First-principles data

DFT-r2SCAN predicts that Y2Zr2O7 pyrochlore (ε_biax = -2.4% in the (001) plane, all other strains zero) (remark: doubtful) has a harmonic average of the effective mass of holes over crystal directions of 0.849 m₀.
DFT-PBE gives alpha-BiFeO3 (at 20 GPa) a harmonic average of the effective mass of holes over crystal directions of 2.873 m₀ and a largest atomic spin magnetic moment of 3.496 μB. In the lab, BiFeO3 (perovskite, R3c) at ambient pressure shows an ordered moment of 3.7 μB (for Fe, neutron diffraction).
DFT-PBEsol gives TaVO5 in P21/m (-1.2% biaxial strain in the (001) plane) (remark: doubtful) a harmonic average of the effective mass of holes over crystal directions of 2.677 m₀.
DFT-PBEsol predicts that AuAlTi2O6 in Pmm2 (at 15 GPa) has a harmonic average of the effective mass of holes over crystal directions of 1.647 m₀.
vdW-DF2 predicts that 1T-HfSe2 in P-3m1 (-0.5% biaxial strain in the (0001) plane) has a harmonic average of the effective mass of holes over crystal directions of 0.636 m₀, an E(ε) − E(0) of 0.579 meV atom⁻¹ and a mean in-plane stress σ_∥ (positive = tensile) of -0.679 GPa.
DFT-PBEsol predicts that ScLuO3 in R-3c (in the YLuO3 lattice) has a harmonic average of the effective mass of holes over crystal directions of 0.792 m₀.
DFT-r2SCAN gives rock-salt RbBr (at 3 GPa) a harmonic average of the effective mass of holes over crystal directions of 1.212 m₀.
optB88-vdW predicts that Cd3ZnS4 in Cm has a harmonic average of the effective mass of holes over crystal directions of 0.353 m₀.
DFT-PBE gives CaPbSn2O6 in P4/mmm (remark: doubtful) a harmonic average of the effective mass of holes over crystal directions of 1.869 m₀.
PW91 predicts that PbAu2O4 in I41/a (remark: doubtful: the gap is so narrow that the bands may be inverted) has a harmonic average of the effective mass of holes over crystal directions of 2.268 m₀.
DFT-PBEsol gives NaAgB2S4 in I422 (remark: doubtful) a harmonic average of the effective mass of holes over crystal directions of 0.725 m₀.
DFT-PBEsol predicts that SiGe in P-3m1 (-3% [0001] uniaxial strain) (remark: doubtful: the gap is so narrow that the bands may be inverted) has a harmonic average of the effective mass of holes over crystal directions of 0.263 m₀.
PW91 predicts that SrIn2S4 in Cccm (strained +4.5% in shear between [010] and [100]) has a harmonic average of the effective mass of holes over crystal directions of 0.875 m₀.
DFT-r2SCAN predicts that CuScCl4 in P2/m (in the CuInCl4 lattice) (remark: doubtful) has a harmonic average of the effective mass of holes over crystal directions of 2.409 m₀.
PBE+D3(BJ) predicts that WSeTe in P6_3mc (+1% [11-20] uniaxial strain) has a harmonic average of the effective mass of holes over crystal directions of 0.923 m₀, an E(ε) − E(0) of 1.089 meV atom⁻¹ and a uniaxial tensile stress (negative in compression) of 1.573 GPa.
DFT (LDA) gives RbKTe3 in Cmc21 a harmonic average of the effective mass of holes over crystal directions of 0.814 m₀.
DFT-r2SCAN predicts that delafossite ScAgO2 in R-3m has a harmonic average of the effective mass of holes over crystal directions of 0.720 m₀.
DFT-PBEsol predicts that ScGa2Al3N6 in P3m1 has a harmonic average of the effective mass of holes over crystal directions of 0.708 m₀.
DFT (LDA) predicts that 2H-WSSe ((0001) biaxial strain, ε = +2%) has a harmonic average of the effective mass of holes over crystal directions of 0.641 m₀.
GLLB-SC gives HfZrSi2O8 in Amm2 (at 1.5 GPa) a harmonic average of the effective mass of holes over crystal directions of 1.595 m₀.
DFT-PBE gives In2Al8P5Sb5 in Cm (+1.5% [010] uniaxial strain) a harmonic average of the effective mass of holes over crystal directions of 0.336 m₀, an E(ε) − E(0) of 1.569 meV atom⁻¹ and a uniaxial tensile stress (negative in compression) of 1.282 GPa.
DFT-PBE predicts that 15R-ZnS (-3.6% [11-20] uniaxial strain) has a harmonic average of the effective mass of holes over crystal directions of 0.428 m₀, an E(ε) − E(0) of 7.515 meV atom⁻¹ and a uniaxial tensile stress (negative in compression) of -3.280 GPa. Experimentally, unstrained ZnS (phase not stated) has a hole mass of 0.58 m_e.
rev-vdW-DF2 gives ScGe2SbTe5 in P3m1 (+3% biaxial strain in the (0001) plane, other dimensions held) a harmonic average of the effective mass of holes over crystal directions of 0.213 m₀, an E(ε) − E(0) of 15.13 meV atom⁻¹ and a mean in-plane stress σ_∥ (positive = tensile) of 2.638 GPa.
optB88-vdW predicts that ScInN2 in R-3m (-1.5% [0001] uniaxial strain) (remark: doubtful) has a harmonic average of the effective mass of holes over crystal directions of 0.639 m₀.